Calculated properties

Compound; System; Method; Remark; Result
the gas-phase oxidative addition Co(CO)2(NO) + H2O → CoH(OH)(CO)2(NO); -; transition-state theory with Eckart tunneling on ωB97M-V//ωB97X-D3(BJ); "this method missed its lab check on rates; spin-contaminated; may be far slower at low pressure"; "log10 of the fraction of collisions leading to reaction at 100 °C (high-pressure limit) -24.2; log10 of the fraction of collisions leading to reaction at 200 °C (high-pressure limit) -20.0; log10 of the fraction of collisions leading to reaction at 300 °C (high-pressure limit) -17.2; log10 of the fraction of collisions leading to reaction at 400 °C (high-pressure limit) -15.2"
bare Mo(110); "reaction MoO2Cl2 → MoO2Cl* + Cl* at a full inhibitor layer of 1,2,4-triazole (bound by triazole → C2H3N3*; 2.6 per nm²), less one molecule per cell,, 1.54 nm² cell, gas at 10 Pa"; transition-state theory on optB88-vdW//r2SCAN+rVV10; "not checked against measurements; an upper limit; with estimated vibrations"; log10 γ (γ = reaction probability per collision) at 400 °C 0.0
clean Ru(0001) surface; reaction SiH3(nBu) → SiH2(nBu)* + H* (SiH3(nBu) = butylsilane), lateral cell area 1.01 nm², under 10 Pa of gas; transition-state theory on optB88-vdW//r2SCAN+rVV10; "r2SCAN+rVV10 missed its lab check on sticking probabilities; an upper limit; no saddle was found"; log10 γ (γ = reaction probability per collision) at 250 °C 0.0
clean (100)-oriented TiN surface; "reaction [C6H6N]* + TiCl4 → Cl* + [C6H6N]TiCl3 at a full inhibitor layer of aniline (bound by aniline → C6H6N* + ½ H2; 4.5 per nm²), lateral cell area 1.78 nm², under 10 Pa of gas"; transition-state theory on optB88-vdW//r2SCAN+rVV10; "not checked against measurements; from a constrained structure, not a true saddle; the true top may be higher; with estimated vibrations"; log10 γ (γ = reaction probability per collision) at 250 °C -25.6
gas-phase reaction SiCl(CH3)3 + Si(O)(OSiH3)3 → SiCl(CH2)(CH3)2 + Si(OH)(OSiH3)3; "second reactant: a molecular model of a non-bridging oxygen, which is an Si-O radical; surface modeled: silica"; transition-state theory with Eckart tunneling on ωB97M-V//ωB97X-D3(BJ); "not checked against measurements; overstated, as the saddle lies below the reactants"; "log10 of the fraction of collisions leading to reaction at 100 °C (high-pressure limit) -5.6; log10 of the fraction of collisions leading to reaction at 200 °C (high-pressure limit) -6.0; log10 of the fraction of collisions leading to reaction at 300 °C (high-pressure limit) -6.2; log10 of the fraction of collisions leading to reaction at 400 °C (high-pressure limit) -6.3"
gas-phase reaction SiHCl3 + N2H4 → SiCl3NHNH2 + H2; -; transition-state theory with Eckart tunneling on ωB97M-V//ωB97X-D3(BJ); this method missed its lab check on rates; "log10 of the fraction of collisions leading to reaction at 100 °C (high-pressure limit) -23.5; log10 of the fraction of collisions leading to reaction at 200 °C (high-pressure limit) -19.8; log10 of the fraction of collisions leading to reaction at 300 °C (high-pressure limit) -17.3; log10 of the fraction of collisions leading to reaction at 400 °C (high-pressure limit) -15.4"
non-crystalline Si3N4 with 4.3 surface NH2 and 4.3 surface NH per square nanometer; "reaction [C5H7O2]* + Ru(cymene)(chd) → [C5H7O2]Ru(cymene)* + chd (Ru(cymene)(chd) = (1,3-cyclohexadiene)(p-cymene)ruthenium) at a full inhibitor layer of acetylacetone (enol) (bound by Hacac + NH2* → C5H7O2* + NH3; 3.4 per nm²), less one molecule per cell,, lateral cell area 1.16 nm², under 10 Pa of gas"; transition-state theory on r2SCAN+rVV10; "not checked against measurements; from a constrained structure, not a true saddle; its edge-sharing tetrahedra may be unusually reactive; one patch of a glass that a learned potential made; the products lie above the transition state; the slab has a lower form; with estimated vibrations"; log10 γ (γ = reaction probability per collision) at 250 °C -24.5
gas-phase reaction HfCpCl3 + Si(OCH3)(OSiH3)3 → Hf(CH3O)CpCl2 + SiCl(OSiH3)3; "second reactant: a molecular model of a methoxy group; surface modeled: silica"; transition-state theory with Eckart tunneling on ωB97M-V//ωB97X-D3(BJ); "not checked against measurements; another of the model's groups binds in the highest saddle, which may lie too low"; "log10 of the fraction of collisions leading to reaction at 100 °C (high-pressure limit) -14.7; log10 of the fraction of collisions leading to reaction at 200 °C (high-pressure limit) -13.6; log10 of the fraction of collisions leading to reaction at 300 °C (high-pressure limit) -12.8; log10 of the fraction of collisions leading to reaction at 400 °C (high-pressure limit) -12.2"
gas-phase reaction Si(CH3)3(NHSi(CH3)3) + Si(NH2)(OSiH3)3 → Si(CH3)3(NHSi(OSiH3)3) + Si(CH3)3(NH2); "second reactant: a molecular model of an amino group on oxide; surface modeled: silicon oxynitride"; transition-state theory with Eckart tunneling on ωB97M-V//ωB97X-D3(BJ); not checked against measurements; "log10 of the fraction of collisions leading to reaction at 100 °C (high-pressure limit) -27.7; log10 of the fraction of collisions leading to reaction at 200 °C (high-pressure limit) -23.8; log10 of the fraction of collisions leading to reaction at 300 °C (high-pressure limit) -21.3; log10 of the fraction of collisions leading to reaction at 400 °C (high-pressure limit) -19.5"
the gas-phase protolysis NbI5 + HCl → NbClI4 + HI; -; transition-state theory with Eckart tunneling on ωB97M-V//ωB97X-D3(BJ); this method missed its lab check on rates; "log10 of the fraction of collisions leading to reaction at 100 °C (high-pressure limit) -7.8; log10 of the fraction of collisions leading to reaction at 200 °C (high-pressure limit) -7.0; log10 of the fraction of collisions leading to reaction at 300 °C (high-pressure limit) -6.5; log10 of the fraction of collisions leading to reaction at 400 °C (high-pressure limit) -6.1"
gas-phase reaction Mo(N(CH3)2)4 + SiH3NHSiH3 → Mo(N(SiH3)2)(N(CH3)2)3 + HN(CH3)2; "second reactant: a molecular model of an imide bridge; surface modeled: silicon nitride"; transition-state theory with Eckart tunneling on ωB97M-V//ωB97X-D3(BJ); not checked against measurements; "log10 of the fraction of collisions leading to reaction at 100 °C (high-pressure limit) -12.7; log10 of the fraction of collisions leading to reaction at 200 °C (high-pressure limit) -11.5; log10 of the fraction of collisions leading to reaction at 300 °C (high-pressure limit) -10.6; log10 of the fraction of collisions leading to reaction at 400 °C (high-pressure limit) -9.9"
AlN(0001), with NH2 on three in four of the top Al atoms and NH3 on the rest, carrying the product of N-H* + RuO4 → N-RuO3(OH)*; reaction RuO3(OH)* + H2 → (RuO3(OH)·H2)* (with its H-H bond parted), lateral cell area 1.00 nm², under 10 Pa of gas; transition-state theory on rev-vdW-DF2//r2SCAN+rVV10; "not checked against measurements; a higher saddle may lie on the way; the polar slab has an unscreened field; the reference surface relaxed to a lower form; the surface rearranged as it relaxed"; log10 γ (γ = reaction probability per collision) at 250 °C -7.8